compound, space group, case, method, remark, result
m-hafnia, -, "selenium-on-oxygen substitution, charge +3, spin 1/2, on the O site with 3 Hf at a mean 2.08 Å, about C1 symmetry, nucleus: Hf with 6 O at 2.00 to 2.30 Å and 1 Se at 2.55 Å, 2.55 Å from the atom with the most spin", PBEsol on HSE06 geometries, this charge is never the stable one; the isotropic part lacks core polarization, A_iso(¹⁷⁷Hf) -5.54 MHz; dipolar ¹⁷⁷Hf hyperfine coupling constant T (A∥ = a_iso + 2T) 0.68 MHz
hydroxylated α-phase Al₂O₃ (11̄02) bearing 4.1/nm² terminal OH and 4.1/nm² bridging OH, -, "ordered monolayer of the silanetriol C18H40O3Si (O-H* + R-Si(OH)3 → O-Si(OH)2R* + H2O, R = octadecyl), surface density 4.11 molecules per nm², 1 in each cell", BEEF-vdW on rev-vdW-DF2 geometries, not checked against measurements; the silanes aren't cross-linked, energy change per molecule on reaction of the gas with the uncoated surface (negative if energy is released) -2.20 eV
diamond-cubic germanium, -, "boron at a substitutional site complexed with nitrogen at a substitutional site, spin magnetic moments of 0 and 1 μB in charge states 0 and -1, respectively", r²SCAN, the pair isn't bound at some charges; such values missed their lab check, photoluminescence linewidth at 0 K for recombination of a valence-band hole with the defect in charge state -1 0.08 eV
rhombohedral LaAlO3, R-3c, "Co on Al's site, net spin 1 μB at charge +1 and 0 μB at charge 0", HSE06 + one-dimensional multiphonon theory, "other routes probably dominate; such values missed their lab check badly, and real capture can be far faster", "σ_p (direct multiphonon, 300 K, q = 0) 1.8e-17 cm²; σ_p (direct multiphonon, 150 K, q = 0) 2.5e-17 cm²; σ_p (direct multiphonon, 450 K, q = 0) 1.4e-17 cm²; direct multiphonon rate coefficient for hole capture at T = 300 K into the defect with initial charge q = 0 1.3e-10 cm³/s; activation energy of the hole capture cross section near 300 K for charge state 0 -0.01 eV"
CuAl₂ (copper dialuminide), #140, "randomly distributed In_Al substitutional defects, 24.8 defects per 100 lattice sites, i.e. 37% of the Al sublattice", GGA-PBEsol, -, density of states at the Fermi level 0.31 states/(eV atom)
Si₃H₈_ad on the NiSi(111) facet terminated by both Ni and Si and already bearing Cl adatoms at an areal density of 6.9 nm⁻², -, 1.16 nm² surface supercell, RPBE//rev-vdW-DF2, the same calculation in rev-vdW-DF2 missed its lab check on clean surfaces; an adsorbed state may be short-lived; it binds differently on the clean surface, change in adsorption energy relative to the clean surface (positive = weaker binding) 0.37 eV
pre-reaction complex of the gas-phase protolysis TiCl₄ + CH₃CH₂OH → Ti(CH₃CH₂O)Cl₃ + HCl, -, calculated as a singlet, PBE0-D3(BJ)//ωB97X-D3(BJ), not checked against measurements, enthalpy at 298 K with respect to the infinitely separated reactants -48.1 kJ mol⁻¹
gas-phase dissociative ionization e⁻ + Te(NH2)(NEt2) → Te(NH2) + NEt2⁺ (rearranged) + 2 e⁻, -, -, PBE0-D3(BJ)//ωB97X-D3(BJ), not checked against measurements, thermochemical reaction threshold ΔE(0 K) 6.89 eV
ligand-transfer intermediate in the gas-phase reaction Nb(CH₃O)₅ + AlCl₃ → Nb(CH₃O)₄Cl + Al(CH₃O)Cl₂, -, "singlet spin state, old bonds retained alongside the new", ωB97X-D3(BJ), -, Al–O separation for the bond created by the reaction 1.78 Å; MBO(Al–O) for the bond formed during the reaction 0.76
zinc-blende GaP, F-43m, "O on P's site next to a vacancy of Ga, charge -2, C3v symmetry, local vibrational mode: the highest of 2, 2-fold degenerate", r²SCAN, the cell may be too small, "mode frequency (harmonic) 438 1/cm; harmonic vibrational frequency (64-site supercell, single k-point) 435 1/cm; harmonic frequency ω with the defect oxygen atom labeled as ¹⁸O instead of ¹⁶O 417 1/cm"
bare Mo(110) surface, -, "one impact of a neutral 75 eV Ar atom, normal incidence, aimed at a point 0.1 Å from the middle of the widest gap between the top atoms, trajectory passing 1.56 Å and 1.72 Å from two topmost Mo atoms, slab at 0 K", r²SCAN, "not checked against measurements; an atom ended towards the impact's periodic image; a longer run might end differently; not converged with the k-mesh; one trajectory, not a mean", "total-energy difference, final state (relaxed slab, departed species at rest) minus initial state (undisturbed slab, free projectile) 2.97 eV"
MgAl2O4 spinel, Fd-3m, interstitial W, r²SCAN with HSE06 band edges, "a lower state may be missing; spin-orbit coupling matters here, and is left out; less sure for a partly filled d or f shell; the host's gap may be too narrow", double donor level (2+/+) above E_v 5.37 eV; double donor level (2+/+) below E_c 1.81 eV; donor level (+/0) above E_v 5.72 eV; donor level (+/0) below E_c 1.46 eV; acceptor level (0/-) above E_v 6.43 eV; acceptor level (0/-) below E_c 0.75 eV